{"compound": "Sc4Rh3Cu", "space_group": "No. 123", "method": "SevenNet-l3i5 (machine-learned potential)", "shear modulus (Hill average) [GPa]": 30.92, "Young's modulus (Hill average) [GPa]": 85.47, "elastic constant C11 [GPa]": 158.5, "elastic constant C12 [GPa]": 105.0, "elastic constant C13 [GPa]": 102.7, "elastic constant C33 [GPa]": 151.3}
{"compound": "TaRhCu4", "space_group": "F-43m", "method": "PET-OMAD-S (machine-learned potential)", "shear modulus (Hill average) [GPa]": 80.61, "Young's modulus (Hill average) [GPa]": 214.0, "elastic constant C11 [GPa]": 325.9, "elastic constant C12 [GPa]": 146.7, "elastic constant C44 [GPa]": 75.11, "Poisson's ratio (Hill average)": 0.327}
{"compound": "ordered GeMgSe0.5STe0.5", "space_group": "No. 8", "method": "PET-MAD-S 1.6 (machine-learned potential)", "shear modulus (Hill average) [GPa]": 29.57, "Young's modulus (Hill average) [GPa]": 73.27, "highest zone-centre vibration of the computed cell [cm⁻¹]": 278.2, "energy of mixing from Ge2Mg2S3Te and Ge2Mg2Se3Te in the Cm structure [meV/atom]": 4.800, "Poisson's ratio (Hill average)": 0.239, "longitudinal speed of sound in a polycrystal [km/s]": 4.452}
{"compound": "Mn5Fe", "space_group": "No. 187", "method": "PET-OMat-S (machine-learned potential)", "shear modulus (Hill average) [GPa]": 110.3, "Young's modulus (Hill average) [GPa]": 265.0, "highest zone-centre vibration of the computed cell [cm⁻¹]": 292.9, "energy of mixing from Fe and Mn in the P6/mmm structure [meV/atom]": -12.07, "Poisson's ratio (Hill average)": 0.201, "longitudinal speed of sound in a polycrystal [km/s]": 5.907}
{"compound": "Cs2Rb2Ag3AuS2Se2", "space_group": "No. 1", "method": "PET-MAD-S 1.6 (machine-learned potential)", "shear modulus (Hill average) [GPa]": 6.34, "Young's modulus (Hill average) [GPa]": 16.68, "highest zone-centre vibration of the computed cell [cm⁻¹]": 329.6, "energy of mixing from CsRbAg2SSe and CsRbAu2SSe in the Amm2 structure [meV/atom]": -7.401, "Poisson's ratio (Hill average)": 0.314, "longitudinal speed of sound in a polycrystal [km/s]": 2.306}
{"compound": "TeSO4", "space_group": "No. 46", "method": "MACE-MPA-0 (machine-learned potential)", "shear modulus (Hill average) [GPa]": 17.71, "Young's modulus (Hill average) [GPa]": 45.18, "Poisson's ratio (Hill average)": 0.276, "longitudinal speed of sound in a polycrystal [km/s]": 3.843, "transverse speed of sound in a polycrystal [km/s]": 2.138, "elastic Debye temperature [K]": 281.4}
{"compound": "Zr2V3Ir", "space_group": "No. 194", "method": "PET-OMAD-S (machine-learned potential)", "shear modulus (Hill average) [GPa]": 33.41, "Young's modulus (Hill average) [GPa]": 93.59, "elastic constant C11 [GPa]": 188.9, "elastic constant C12 [GPa]": 142.9, "elastic constant C13 [GPa]": 129.5, "elastic constant C33 [GPa]": 234.7}
{"compound": "ordered Pb2CdSe2.5Te0.5", "space_group": "No. 164", "method": "PET-OMAD-S (machine-learned potential)", "shear modulus (Hill average) [GPa]": 21.00, "Young's modulus (Hill average) [GPa]": 55.44, "elastic constant C11 [GPa]": 76.27, "elastic constant C12 [GPa]": 34.73, "elastic constant C13 [GPa]": 42.25, "elastic constant C33 [GPa]": 70.48}
{"compound": "CaMg5La4", "space_group": "No. 123", "method": "SevenNet-l3i5 (machine-learned potential)", "shear modulus (Hill average) [GPa]": 8.77, "Young's modulus (Hill average) [GPa]": 24.19, "elastic constant C11 [GPa]": 36.54, "elastic constant C12 [GPa]": 31.71, "elastic constant C13 [GPa]": 31.82, "elastic constant C33 [GPa]": 37.91}
{"compound": "RuCo3Ni2Cu2", "space_group": "No. 2", "method": "SevenNet-l3i5 (machine-learned potential)", "shear modulus (Hill average) [GPa]": 75.79, "Young's modulus (Hill average) [GPa]": 204.2, "highest zone-centre vibration of the computed cell [cm⁻¹]": 294.5, "energy of mixing from RuNi5Cu2 and RuCo5Cu2 in the Immm structure [meV/atom]": 0.140, "Poisson's ratio (Hill average)": 0.347, "longitudinal speed of sound in a polycrystal [km/s]": 5.855}
{"compound": "YIn2Sc3Pd6", "space_group": "Immm", "method": "PET-MAD-S 1.6 (machine-learned potential)", "shear modulus (Hill average) [GPa]": 32.17, "Young's modulus (Hill average) [GPa]": 87.37, "highest zone-centre vibration of the computed cell [cm⁻¹]": 241.7, "Poisson's ratio (Hill average)": 0.358, "longitudinal speed of sound in a polycrystal [km/s]": 4.182, "transverse speed of sound in a polycrystal [km/s]": 1.968}
{"compound": "Cd2ZnHg5S2Te6", "space_group": "Cm", "method": "SevenNet-0 (machine-learned potential)", "shear modulus (Hill average) [GPa]": 9.24, "Young's modulus (Hill average) [GPa]": 25.45, "highest zone-centre vibration of the computed cell [cm⁻¹]": 239.0, "energy of mixing from CdHg3STe3 and CdZn3STe3 in the Pmm2 structure [meV/atom]": 0.485, "Poisson's ratio (Hill average)": 0.377, "longitudinal speed of sound in a polycrystal [km/s]": 2.653}
{"compound": "RbK2OCl", "space_group": "No. 127", "method": "optB88-vdW", "shear modulus (Hill average) [GPa]": 12.26, "Young's modulus (Hill average) [GPa]": 31.19, "elastic constant C11 [GPa]": 35.80, "elastic constant C12 [GPa]": 16.40, "elastic constant C13 [GPa]": 12.60, "elastic constant C33 [GPa]": 51.87}
{"compound": "SrRhZnIn", "space_group": "No. 160", "method": "PET-OMAD-S (machine-learned potential)", "shear modulus (Hill average) [GPa]": 18.43, "Young's modulus (Hill average) [GPa]": 49.35, "elastic constant C11 [GPa]": 92.43, "elastic constant C12 [GPa]": 54.48, "elastic constant C13 [GPa]": 31.63, "elastic constant C33 [GPa]": 60.11}
{"compound": "Fe2Co3Pt5", "space_group": "P4/mmm", "method": "EAM (force field)", "shear modulus (Hill average) [GPa]": 62.28, "Young's modulus (Hill average) [GPa]": 171.1, "elastic constant C11 [GPa]": 335.4, "elastic constant C12 [GPa]": 157.8, "elastic constant C13 [GPa]": 204.1, "elastic constant C33 [GPa]": 240.2}
{"compound": "K2Li2HfSe4", "space_group": "C2/m", "method": "PET-MAD-S 1.6 (machine-learned potential)", "shear modulus (Hill average) [GPa]": 21.52, "Young's modulus (Hill average) [GPa]": 53.12, "Poisson's ratio (Hill average)": 0.234, "longitudinal speed of sound in a polycrystal [km/s]": 3.721, "transverse speed of sound in a polycrystal [km/s]": 2.193, "elastic Debye temperature [K]": 250.2}
{"compound": "Fe2CoAl", "space_group": "No. 216", "method": "r²SCAN", "remark": "doubtful", "shear modulus (Hill average) [GPa]": 58.67, "Young's modulus (Hill average) [GPa]": 157.3, "elastic constant C11 [GPa]": 187.2, "elastic constant C12 [GPa]": 153.5, "elastic constant C44 [GPa]": 125.8, "Poisson's ratio (Hill average)": 0.341}
{"compound": "ZrPd2Au", "space_group": "No. 139", "method": "PET-MAD-S 1.6 (machine-learned potential)", "shear modulus (Hill average) [GPa]": 52.26, "Young's modulus (Hill average) [GPa]": 139.4, "elastic constant C11 [GPa]": 182.7, "elastic constant C12 [GPa]": 131.7, "elastic constant C13 [GPa]": 107.2, "elastic constant C33 [GPa]": 201.0}
{"compound": "TiMo8", "space_group": "No. 12", "method": "EAM (force field)", "shear modulus (Hill average) [GPa]": 113.5, "Young's modulus (Hill average) [GPa]": 293.8, "Poisson's ratio (Hill average)": 0.294, "longitudinal speed of sound in a polycrystal [km/s]": 6.392, "transverse speed of sound in a polycrystal [km/s]": 3.453, "elastic Debye temperature [K]": 457.3}
{"compound": "Ga2B5N6P", "space_group": "No. 160", "method": "PET-OMAD-S (machine-learned potential)", "shear modulus (Hill average) [GPa]": 151.4, "Young's modulus (Hill average) [GPa]": 377.5, "elastic constant C11 [GPa]": 414.4, "elastic constant C12 [GPa]": 148.8, "elastic constant C13 [GPa]": 124.8, "elastic constant C33 [GPa]": 637.6}
{"compound": "Cu4Hg2SnPbSe8", "space_group": "Imm2", "method": "SevenNet-0 (machine-learned potential)", "shear modulus (Hill average) [GPa]": 10.32, "Young's modulus (Hill average) [GPa]": 28.88, "highest zone-centre vibration of the computed cell [cm⁻¹]": 188.5, "energy of mixing from Cu2HgSnSe4 and Cu2HgPbSe4 in the Amm2 structure [meV/atom]": -4.310, "Poisson's ratio (Hill average)": 0.399, "longitudinal speed of sound in a polycrystal [km/s]": 3.097}
{"compound": "Ti7Fe4Co2", "space_group": "No. 12", "method": "SevenNet-0 (machine-learned potential)", "shear modulus (Hill average) [GPa]": 30.72, "Young's modulus (Hill average) [GPa]": 85.52, "highest zone-centre vibration of the computed cell [cm⁻¹]": 293.9, "energy of mixing from Ti7Co6 and Ti7Fe6 in the R-3m structure [meV/atom]": -9.493, "Poisson's ratio (Hill average)": 0.392, "longitudinal speed of sound in a polycrystal [km/s]": 5.186}
{"compound": "AgBS2", "space_group": "No. 161", "method": "GGA-PBEsol", "shear modulus (Hill average) [GPa]": 8.95, "Young's modulus (Hill average) [GPa]": 24.63, "elastic constant C11 [GPa]": 72.77, "elastic constant C12 [GPa]": 40.44}
{"compound": "CrFeCo2", "space_group": "No. 119", "method": "MACE-MPA-0 (machine-learned potential)", "shear modulus (Hill average) [GPa]": 82.90, "Young's modulus (Hill average) [GPa]": 213.9, "elastic constant C11 [GPa]": 226.0, "elastic constant C12 [GPa]": 157.9, "elastic constant C13 [GPa]": 136.6, "elastic constant C33 [GPa]": 217.7}